Q: What does DFT-PBE give for Ti2TaNbRu8Al4 [I4/mmm]?
A: The calculated bandgap energy is 0.00 eV.